Relaxed structures from a DFT study of a P vacancy near the interface of Al2O3 on In-terminated InP(001)

They can include metastable forms and reference structures, such as a clean host or a free molecule. Learned potentials proposed many of the starting structures, and made any amorphous part.

A periodic cell (Al58H2In56O98P47, charge -2, net moment 1 μB), relaxed in HSE06:
261
Lattice="11.8136 0 0 0 11.8136 0 0.3338 0.4991 31.6408" pbc="T T T"
In 6.411 5.708 0.017
In 0.485 0.14 0.072
O 7.841 10.82 0.087
In 8.968 3.073 0.157
In 2.728 3.322 0.243
In 11.481 6.314 0.17
In 6.056 0.043 0.427
In 8.897 9.228 0.887
In 2.909 9.111 0.979
P 4.496 4.75 1.567
P 7.401 1.78 1.701
P 10.274 4.66 1.698
P 1.516 1.715 1.82
P 1.343 7.431 1.838
P 7.296 7.486 1.763
P 10.611 10.778 1.852
P 4.53 10.646 2.032
In 8.95 0.311 3.218
In 11.803 3.202 3.2
In 5.884 3.274 3.159
In 3.039 6.087 3.229
In 8.827 6.101 3.262
In 11.833 9.121 3.321
In 2.954 0.335 3.392
In 5.957 8.997 3.369
P 4.516 1.786 4.741
P 1.524 4.63 4.685
P 7.363 4.649 4.739
P 10.337 7.593 4.712
P 7.479 10.578 4.683
P 10.349 1.78 4.752
P 4.404 7.593 4.779
P 1.527 10.567 4.789
In 5.978 0.237 6.186
In 11.825 0.256 6.217
In 2.99 3.202 6.234
In 8.866 3.215 6.245
In 5.923 6.133 6.246
In 11.855 6.127 6.177
In 8.903 9.098 6.219
In 2.977 9.103 6.284
P 1.505 1.724 7.678
P 7.415 1.712 7.695
P 4.459 4.662 7.713
P 10.365 4.692 7.68
P 1.49 7.593 7.684
P 7.408 7.633 7.679
P 4.484 10.6 7.675
P 10.368 10.573 7.686
In 8.904 0.248 9.185
In 2.988 0.252 9.174
In 5.96 3.201 9.207
In 11.842 3.205 9.175
In 2.967 6.128 9.189
In 8.885 6.163 9.19
In 5.931 9.107 9.177
In 11.823 9.066 9.176
P 4.458 1.735 10.64
P 10.371 1.737 10.637
P 4.459 7.604 10.62
P 1.489 10.567 10.589
P 7.417 10.577 10.622
P 1.489 4.676 10.655
P 7.43 4.69 10.676
P 10.374 7.596 10.674
In 11.837 0.223 12.115
In 5.979 0.282 12.11
In 2.961 3.19 12.148
In 2.931 9.058 12.069
In 8.864 9.084 12.125
In 8.989 3.273 12.188
In 11.829 6.101 12.223
In 5.911 6.154 12.178
P 4.481 10.519 13.439
P 1.492 1.692 13.556
P 7.433 1.806 13.552
P 4.366 4.718 13.64
P 7.446 7.588 13.627
P 1.466 7.671 13.614
P 10.267 10.632 13.553
P 10.529 4.561 13.778
In 3.042 12.007 14.885
In 5.938 3.27 15.034
In 11.63 9.064 15.032
In 5.961 9.178 15.006
In 8.919 0.403 15.109
In 9.012 6.127 15.13
In 2.8 6.106 15.22
In 0.312 3.04 15.509
P 1.42 10.627 16.311
P 4.577 1.578 16.376
P 4.59 7.607 16.468
P 7.22 10.836 16.455
P 7.505 4.568 16.589
P 10.461 7.545 16.675
P 10.514 1.412 16.753
In 2.769 2.894 17.5
In 8.771 9.167 17.498
In 2.888 9.045 17.564
In 6.371 6.414 17.88
In 8.985 2.897 18.066
In 1.936 5.594 18.071
In 6.019 0.534 18.296
O 1.486 7.643 18.364
O 7.315 8.066 18.581
In 0.97 11.69 18.575
O 1.586 1.81 18.917
O 7.747 1.428 19.115
O 4.331 3.242 19.125
O 2.644 10.361 19.191
H 9.549 3.989 19.284
O 8.538 10.201 19.401
O 3.423 5.961 19.663
O 4.446 0.611 19.76
O 0.832 4.549 19.84
Al 0.804 8.207 19.833
Al 4.635 4.726 19.944
O 6.064 5.778 19.919
Al 7.064 9.227 19.896
O 5.494 9.973 19.915
O 11.155 9.156 19.952
Al 1.141 2.847 20.243
Al 10.016 10.619 20.322
Al 3.982 10.785 20.287
O 11.584 11.581 20.257
Al 4.352 2.18 20.7
Al 7.934 1.399 20.909
O 11.778 7.013 20.87
O 11.414 2.416 21.001
O 2.227 8.297 20.975
O 6.225 2.159 21.118
Al 3.103 6.804 21.145
O 9.509 0.452 21.302
O 2.591 2.868 21.277
Al 0.461 5.432 21.299
O 7.158 8.167 21.384
Al 6.189 6.662 21.483
O 4.745 4.006 21.564
Al 10.812 8.377 21.621
O 8.506 3.038 21.683
O 9.485 9.642 21.739
Al 11.351 0.735 21.79
O 3.126 10.632 21.954
Al 10.237 3.217 22.084
Al 6.682 3.641 22.096
O 2.124 5.616 22.085
O 4.543 6.903 22.124
O 7.285 11.941 22.121
O 4.252 1.126 22.328
O 10.897 4.869 22.302
O 6.913 5.41 22.524
Al 2.093 9.251 22.509
O 1.197 0.876 22.572
Al 3.06 4.048 22.57
O 9.742 7.385 22.671
Al 8.344 8.581 22.723
O 0.28 9.107 22.658
Al 5.929 1.056 22.77
Al 8.912 11.472 22.979
Al 2.823 12.113 22.983
O 10.792 11.494 23.264
O 10.933 2.339 23.459
O 6.463 2.662 23.552
Al 10.227 5.97 23.573
O 2.8 8.078 23.7
O 1.571 3.725 23.752
Al 0.986 2.041 23.938
O 4.107 4.748 23.852
Al 3.751 6.551 23.931
O 8.428 9.98 23.911
Al 11.75 10.255 23.988
O 8.776 1.092 24.136
O 7.501 7.69 24.067
Al 7.261 5.97 24.199
O 1.753 10.33 24.216
O 8.921 5.165 24.42
O 2.755 1.235 24.529
O 6.102 0.425 24.57
O 11.655 6.339 24.567
Al 7.282 1.725 24.765
Al 1.128 5.088 24.849
O 5.184 6.807 24.911
Al 10.235 1.629 25.069
Al 2.342 8.942 25.181
Al 8.092 8.949 25.325
O 12.021 1.434 25.405
Al 4.987 4.665 25.385
O 6.747 4.789 25.405
O 2.555 5.943 25.37
O 10.948 9.565 25.401
O 6.287 9.57 25.627
O 9.379 7.597 25.771
Al 11.297 7.759 25.848
Al 8.466 4.121 25.898
Al 3.652 1.444 26.04
O 10.148 3.311 25.988
Al 6.029 11.264 26.047
O 4.549 3.033 26.118
Al 5.341 8.153 26.06
O 7.761 2.494 26.219
O 1.191 8.302 26.333
O 3.66 8.76 26.318
O 0.984 4.292 26.443
O 9.684 0.469 26.487
O 4.533 11.868 26.738
O 8.545 9.729 26.911
Al 10.223 10.523 26.868
Al 0.714 0.985 26.985
O 4.446 5.362 27.036
Al 2.567 5.102 27.127
Al 11.368 3.591 27.234
O 11.051 6.545 27.191
Al 9.287 6.65 27.244
O 12.02 11.187 27.231
O 2.351 1.462 27.292
O 6.518 7.471 27.262
O 8.607 5.054 27.436
O 6.892 12.092 27.41
Al 8.381 1.299 27.574
Al 2.548 8.109 27.706
Al 4.761 3.672 27.872
O 11.505 2 28.044
O 1.888 6.447 28.093
Al 5.507 6.344 28.273
Al 7.635 8.864 28.265
O 3.02 3.814 28.358
O 10.788 9.431 28.41
Al 12.052 6.144 28.547
O 4.117 7.593 28.506
Al 5.347 12.211 28.521
O 4.839 2.108 28.617
O 6.119 4.642 28.631
O 8.518 2.691 28.734
O 8.811 7.475 28.673
O 6.094 9.692 28.682
O 11.644 4.439 28.81
O 1.965 9.549 28.826
Al 0.372 10.386 28.762
Al 3.022 1.948 28.924
Al 7.841 4.264 28.903
O 9.171 12.148 29.04
O 3.656 11.966 29.32
Al 10.625 1.236 29.411
Al 5.133 8.565 29.57
Al 9.995 8.411 29.671
O 11.45 7.111 29.809
O 8.476 9.557 29.756
Al 2.991 10.522 29.946
O 11.757 11.723 29.895
O 6.034 7.08 29.951
Al 7.989 11.215 29.968
O 6.407 12.069 30.014
O 1.7 2.158 30.131
Al 0.538 3.501 30.169
O 8.075 4.83 30.619
O 10.868 2.506 30.713
O 4.122 9.384 30.7
H 4.231 3.042 30.852
O 1.254 4.739 31.197
O 10.358 8.454 31.423
O 2.086 10.855 31.407

A periodic cell (Al58H2In56O98P47, charge -3), relaxed in HSE06:
261
Lattice="11.8136 0 0 0 11.8136 0 0.3338 0.4991 31.6408" pbc="T T T"
In 0.38 0.095 0.031
In 6.386 5.581 0.04
O 7.548 10.585 0.016
In 11.602 6.182 0.201
In 8.994 3.049 0.27
In 2.7 3.212 0.27
In 5.982 0.054 0.356
In 8.826 9.105 0.663
In 2.878 9.097 0.905
P 4.457 4.66 1.565
P 7.366 1.716 1.688
P 7.266 7.4 1.708
P 10.496 10.684 1.736
P 1.442 1.63 1.806
P 10.294 4.628 1.752
P 1.375 7.404 1.832
P 4.48 10.63 1.978
In 8.912 0.225 3.181
In 11.781 3.132 3.227
In 5.853 3.203 3.166
In 3.037 6.049 3.227
In 11.763 9.087 3.243
In 8.794 6.069 3.252
In 5.924 8.96 3.286
In 2.899 0.27 3.376
P 7.425 10.526 4.642
P 4.457 1.731 4.723
P 10.293 1.711 4.725
P 1.497 4.598 4.666
P 7.324 4.609 4.717
P 4.39 7.573 4.743
P 10.301 7.568 4.68
P 1.451 10.514 4.749
In 5.934 0.19 6.162
In 11.778 0.216 6.203
In 2.95 3.171 6.222
In 8.825 3.17 6.223
In 5.885 6.104 6.225
In 11.815 6.099 6.154
In 2.925 9.064 6.243
In 8.858 9.068 6.191
P 1.452 1.7 7.649
P 10.316 4.665 7.645
P 7.357 7.615 7.646
P 4.426 10.566 7.638
P 7.362 1.679 7.664
P 4.409 4.644 7.686
P 1.442 7.568 7.656
P 10.31 10.55 7.66
In 2.94 0.23 9.146
In 8.853 0.228 9.174
In 5.908 3.178 9.18
In 11.797 3.191 9.16
In 2.917 6.108 9.179
In 8.827 6.143 9.158
In 5.878 9.087 9.158
In 11.779 9.059 9.152
P 4.418 1.703 10.604
P 10.314 1.729 10.612
P 1.438 4.66 10.638
P 7.353 4.689 10.632
P 4.402 7.6 10.599
P 10.294 7.609 10.617
P 1.437 10.567 10.56
P 7.353 10.569 10.603
In 11.796 0.231 12.105
In 5.925 0.268 12.121
In 2.941 3.167 12.126
In 8.902 3.272 12.143
In 2.881 9.066 12.057
In 8.806 9.089 12.12
In 5.841 6.148 12.177
In 11.748 6.134 12.163
P 1.445 1.704 13.541
P 7.383 1.805 13.544
P 1.392 7.685 13.548
P 4.427 10.514 13.456
P 10.209 10.654 13.537
P 4.291 4.725 13.62
P 7.374 7.604 13.613
P 10.422 4.596 13.683
In 2.969 12.009 14.891
In 5.885 3.299 15.007
In 11.577 9.062 14.986
In 8.923 0.46 15.129
In 8.942 6.136 15.102
In 5.88 9.15 15.062
In 2.391 5.846 15.176
In 0.361 3.289 15.413
P 1.376 10.591 16.317
P 4.546 1.58 16.355
P 4.471 7.485 16.394
P 7.21 10.85 16.454
P 7.451 4.583 16.589
P 10.416 7.548 16.642
P 10.573 1.555 16.677
In 2.865 8.986 17.538
In 8.737 9.163 17.496
In 2.864 2.924 17.616
In 6.294 6.452 17.864
In 8.996 2.94 18.038
In 2.01 5.535 18.112
In 6.038 0.6 18.254
O 1.48 7.577 18.393
O 7.301 8.059 18.599
In 1.002 11.682 18.576
O 1.656 1.772 18.989
O 7.77 1.45 19.12
O 4.461 3.203 19.194
O 2.672 10.342 19.163
H 9.52 4.016 19.294
O 8.547 10.172 19.439
O 3.493 5.941 19.725
O 4.505 0.58 19.775
Al 0.796 8.159 19.847
O 0.864 4.531 19.905
Al 7.071 9.202 19.929
Al 4.711 4.71 19.989
O 6.117 5.783 19.953
O 11.144 9.115 19.991
O 5.483 9.88 20.002
Al 1.191 2.834 20.288
Al 10.027 10.595 20.344
Al 4.002 10.755 20.271
O 11.606 11.541 20.267
Al 4.4 2.143 20.731
Al 7.968 1.386 20.911
O 11.792 6.997 20.934
O 11.44 2.398 21.01
O 2.241 8.28 20.973
O 6.262 2.133 21.165
Al 3.163 6.815 21.179
O 9.536 0.441 21.309
O 2.655 2.888 21.32
Al 0.518 5.426 21.344
O 7.216 8.154 21.429
Al 6.238 6.659 21.511
O 4.818 4.016 21.624
O 8.537 3.028 21.705
Al 10.822 8.366 21.659
Al 11.373 0.721 21.777
O 9.506 9.661 21.814
O 3.121 10.638 21.932
Al 10.27 3.21 22.088
Al 6.719 3.631 22.125
O 2.177 5.633 22.125
O 7.322 11.919 22.139
O 4.599 6.948 22.182
O 10.943 4.854 22.324
O 4.285 1.097 22.352
Al 2.1 9.261 22.473
O 1.214 0.892 22.568
Al 3.133 4.083 22.607
O 6.98 5.404 22.551
O 9.763 7.381 22.729
O 0.296 9.11 22.675
Al 5.968 1.045 22.776
Al 8.361 8.58 22.788
Al 8.928 11.443 22.999
Al 2.829 12.104 22.988
O 10.804 11.516 23.289
O 10.966 2.354 23.477
O 6.501 2.657 23.587
Al 10.303 5.954 23.584
O 2.802 8.113 23.698
O 1.629 3.742 23.792
Al 1.016 2.056 23.941
O 4.174 4.842 23.878
Al 3.817 6.638 23.971
O 8.417 9.966 23.992
Al 11.763 10.273 23.984
O 7.508 7.669 24.125
O 8.8 1.084 24.161
Al 7.407 5.939 24.198
O 1.761 10.409 24.175
O 9.011 5.126 24.437
O 2.771 1.279 24.517
O 6.13 0.405 24.564
O 11.72 6.338 24.575
Al 7.307 1.709 24.792
Al 1.192 5.096 24.891
Al 10.279 1.611 25.059
O 5.117 6.881 25.126
Al 2.337 9.035 25.133
O 12.056 1.433 25.414
Al 5.03 4.814 25.428
O 6.81 4.84 25.437
O 2.618 5.941 25.441
Al 8.068 8.909 25.412
O 10.984 9.558 25.397
O 9.43 7.556 25.811
Al 11.342 7.758 25.845
O 6.283 9.555 25.808
Al 8.52 4.085 25.912
Al 3.636 1.543 26.03
O 10.187 3.283 25.985
Al 5.984 11.272 26.03
O 4.542 3.137 26.127
O 7.772 2.474 26.269
O 1.228 8.314 26.284
O 3.623 9.003 26.27
Al 5.266 8.194 26.35
O 9.716 0.429 26.489
O 1.02 4.332 26.498
O 4.521 11.963 26.722
Al 10.291 10.493 26.879
Al 0.711 1.019 27.017
O 8.64 9.672 26.984
O 4.55 5.415 27.149
Al 2.643 5.155 27.156
O 11.167 6.537 27.196
O 12.055 11.202 27.229
O 2.344 1.55 27.293
Al 11.385 3.608 27.253
Al 9.403 6.587 27.271
O 6.765 7.475 27.358
O 6.86 12.069 27.388
O 8.74 4.98 27.464
Al 8.397 1.184 27.559
Al 2.575 8.237 27.624
Al 4.811 3.721 27.881
O 11.488 2.019 28.066
O 2.045 6.546 28.122
O 4.412 7.855 28.169
Al 5.739 6.293 28.269
O 3.065 3.882 28.394
Al 7.906 8.735 28.362
O 10.915 9.362 28.399
Al 5.32 0.512 28.481
Al 0.383 6.151 28.539
O 4.836 2.18 28.628
O 6.295 4.564 28.584
O 8.791 2.588 28.744
O 11.687 4.468 28.828
O 9.016 7.35 28.765
O 1.997 9.602 28.776
Al 0.387 10.443 28.783
Al 3.015 2.021 28.926
Al 8.001 4.152 28.921
O 6.507 9.668 29.033
O 9.043 12.01 29.028
O 3.653 12.01 29.279
Al 10.402 1.317 29.371
Al 5.267 8.568 29.57
Al 10.232 8.316 29.727
O 11.683 7.119 29.83
O 8.775 9.458 29.882
Al 3.018 10.551 29.892
Al 7.783 10.979 29.87
O 11.646 11.782 29.857
O 6.346 12.135 29.947
O 5.919 6.959 29.976
O 1.699 2.181 30.129
Al 0.503 3.48 30.184
O 8.11 4.73 30.634
O 4.135 9.367 30.597
O 10.833 2.508 30.738
H 4.228 2.924 30.901
O 1.247 4.703 31.226
O 2.052 10.841 31.32
O 10.485 8.277 31.506

A periodic cell (Al58H2In56O98P47, charge -3), relaxed in HSE06:
261
Lattice="11.8136 0 0 0 11.8136 0 0.3338 0.4991 31.6408" pbc="T T T"
In 0.391 0.099 0.03
In 6.396 5.582 0.04
O 7.54 10.577 0.026
In 11.611 6.18 0.202
In 9.001 3.049 0.269
In 2.706 3.21 0.269
In 5.98 0.056 0.359
In 8.829 9.102 0.656
In 2.882 9.097 0.904
P 4.459 4.667 1.552
P 7.364 1.723 1.68
P 10.295 4.633 1.75
P 7.265 7.404 1.702
P 10.495 10.69 1.721
P 1.442 1.635 1.804
P 1.376 7.409 1.829
P 4.475 10.637 1.977
In 8.908 0.228 3.161
In 11.778 3.135 3.218
In 5.848 3.211 3.153
In 3.041 6.054 3.212
In 8.791 6.074 3.242
In 11.759 9.095 3.228
In 5.921 8.964 3.272
In 2.893 0.276 3.372
P 1.498 4.606 4.645
P 7.419 10.535 4.621
P 4.449 1.745 4.708
P 10.282 1.716 4.707
P 7.316 4.619 4.703
P 4.385 7.581 4.729
P 10.295 7.58 4.663
P 1.438 10.523 4.737
In 5.925 0.201 6.132
In 11.815 6.108 6.119
In 11.761 0.223 6.185
In 2.943 3.184 6.207
In 8.814 3.174 6.2
In 5.879 6.115 6.209
In 2.915 9.07 6.221
In 8.848 9.078 6.169
P 1.427 1.72 7.621
P 7.346 1.688 7.637
P 10.314 4.675 7.601
P 1.429 7.577 7.629
P 7.348 7.63 7.626
P 4.411 10.583 7.602
P 10.291 10.561 7.643
P 4.399 4.66 7.671
In 2.914 0.242 9.098
In 8.823 0.237 9.149
In 11.773 3.209 9.132
In 8.839 6.154 9.109
In 5.862 9.113 9.122
In 11.758 9.057 9.12
In 5.898 3.188 9.155
In 2.906 6.129 9.156
P 1.414 10.575 10.506
P 4.381 1.717 10.553
P 10.281 1.75 10.577
P 1.411 4.684 10.607
P 7.374 4.702 10.576
P 4.381 7.639 10.563
P 10.282 7.611 10.598
P 7.33 10.581 10.584
In 11.744 0.211 12.03
In 2.846 9.093 12.03
In 5.871 0.284 12.073
In 2.921 3.194 12.076
In 8.867 3.272 12.123
In 5.87 6.185 12.084
In 8.789 9.092 12.094
In 11.767 6.172 12.153
P 1.415 1.673 13.439
P 4.39 10.535 13.431
P 7.293 1.842 13.493
P 4.312 4.783 13.479
P 10.163 10.676 13.499
P 7.347 7.623 13.588
P 1.374 7.735 13.552
P 10.376 4.651 13.663
In 5.817 3.377 14.947
In 2.946 12.026 14.878
In 11.536 9.115 14.978
In 5.86 9.192 15.047
In 8.708 0.383 15.061
In 2.466 5.85 15.103
In 8.902 6.195 15.128
In 11.847 3.058 15.184
P 4.286 1.848 16.315
P 1.357 10.62 16.332
P 4.456 7.481 16.369
P 6.988 10.971 16.484
P 10.38 1.453 16.576
P 7.404 4.607 16.57
P 10.323 7.67 16.652
In 2.127 3.012 17.086
In 8.601 9.312 17.441
In 2.856 8.982 17.513
In 6.279 6.482 17.872
In 8.963 2.945 17.995
In 2.004 5.491 18.226
In 5.739 1.264 18.339
O 1.509 7.534 18.401
O 7.254 8.113 18.579
In 1.079 11.67 18.627
O 1.559 1.833 18.887
O 7.695 1.554 19.123
O 4.768 3.087 19.241
H 9.604 4.017 19.196
O 2.684 10.303 19.172
O 8.548 10.185 19.451
O 3.553 5.84 19.733
O 4.41 0.585 19.858
Al 0.818 8.134 19.851
O 0.866 4.536 19.964
Al 4.815 4.633 19.982
O 6.163 5.779 19.96
O 11.182 9.109 20.001
Al 7.062 9.218 19.951
O 5.455 9.811 20.117
Al 1.203 2.831 20.267
Al 10.043 10.583 20.339
Al 4.009 10.728 20.297
O 11.625 11.538 20.271
Al 4.394 2.129 20.83
Al 7.965 1.369 20.913
O 11.461 2.397 21.025
O 11.811 6.99 20.955
O 2.278 8.231 20.965
O 6.268 2.079 21.245
Al 3.213 6.768 21.163
O 9.546 0.442 21.294
O 2.682 2.882 21.289
Al 0.53 5.425 21.399
O 7.261 8.134 21.431
Al 6.274 6.651 21.519
O 8.547 3.02 21.711
O 4.836 3.99 21.65
Al 10.848 8.366 21.669
Al 11.39 0.718 21.778
O 9.534 9.657 21.816
O 3.112 10.62 21.942
Al 10.282 3.202 22.1
O 2.208 5.628 22.139
Al 6.745 3.604 22.167
O 4.629 6.929 22.185
O 7.347 11.889 22.161
O 4.289 1.078 22.439
O 10.946 4.849 22.354
Al 2.129 9.221 22.459
O 1.231 0.891 22.578
Al 3.151 4.074 22.611
O 6.994 5.388 22.57
O 9.792 7.384 22.747
O 0.332 9.101 22.685
Al 5.989 1.011 22.815
Al 8.387 8.573 22.793
Al 8.951 11.432 23.001
Al 2.822 12.059 23.04
O 10.825 11.507 23.277
O 10.978 2.351 23.492
O 6.524 2.644 23.633
Al 10.308 5.954 23.609
O 2.827 8.109 23.707
O 1.644 3.736 23.787
O 4.187 4.83 23.889
Al 1.027 2.05 23.953
Al 3.837 6.628 23.971
O 8.448 9.956 23.999
Al 11.792 10.276 23.985
O 7.526 7.665 24.132
O 8.825 1.07 24.176
Al 7.408 5.937 24.216
O 1.791 10.427 24.189
O 9.016 5.13 24.46
O 2.758 1.271 24.554
O 11.74 6.333 24.584
O 6.164 12.196 24.591
Al 7.335 1.688 24.82
Al 1.211 5.088 24.897
Al 10.291 1.616 25.076
O 5.137 6.873 25.127
Al 2.362 9.041 25.135
O 12.063 1.436 25.43
Al 5.04 4.8 25.438
O 2.635 5.935 25.447
Al 8.089 8.906 25.415
O 11.009 9.561 25.398
O 6.818 4.833 25.457
O 9.453 7.558 25.815
Al 11.365 7.76 25.848
O 6.304 9.547 25.819
Al 8.527 4.084 25.926
Al 3.641 1.538 26.05
O 10.197 3.287 25.997
O 4.548 3.131 26.143
Al 6 11.26 26.055
O 7.791 2.468 26.292
O 1.251 8.316 26.283
O 3.646 9.002 26.272
Al 5.285 8.186 26.351
O 9.73 0.43 26.51
O 1.037 4.324 26.503
O 4.534 11.959 26.738
Al 10.309 10.492 26.882
Al 0.723 1.02 27.031
O 8.658 9.671 26.989
Al 2.657 5.153 27.163
O 4.562 5.412 27.156
O 11.186 6.54 27.2
O 12.072 11.202 27.234
O 2.355 1.549 27.316
Al 11.399 3.609 27.26
Al 9.422 6.587 27.274
O 6.781 7.47 27.363
O 6.873 12.064 27.407
O 8.755 4.982 27.475
Al 8.41 1.182 27.579
Al 2.594 8.236 27.625
Al 4.823 3.721 27.893
O 11.501 2.023 28.078
O 2.061 6.547 28.125
O 4.427 7.852 28.172
Al 5.753 6.291 28.273
O 3.078 3.885 28.41
Al 7.921 8.735 28.365
O 10.93 9.363 28.404
Al 5.329 0.514 28.492
Al 0.399 6.154 28.544
O 4.849 2.181 28.643
O 6.307 4.563 28.593
O 8.806 2.591 28.761
O 11.7 4.472 28.833
O 9.033 7.353 28.767
O 2.013 9.601 28.775
Al 0.403 10.444 28.788
Al 3.028 2.023 28.943
Al 8.015 4.155 28.928
O 6.52 9.666 29.037
O 9.05 12.013 29.05
O 3.663 12.014 29.293
Al 10.412 1.32 29.38
Al 5.279 8.567 29.573
Al 10.246 8.318 29.731
O 11.701 7.126 29.833
O 8.788 9.46 29.89
Al 3.03 10.551 29.894
Al 7.788 10.978 29.879
O 11.659 11.784 29.858
O 5.931 6.96 29.978
O 6.352 12.133 29.955
O 1.71 2.186 30.143
Al 0.511 3.483 30.188
O 8.121 4.737 30.639
O 4.147 9.366 30.6
O 10.845 2.51 30.747
H 4.238 2.906 30.915
O 1.255 4.708 31.229
O 2.055 10.837 31.318
O 10.491 8.27 31.51
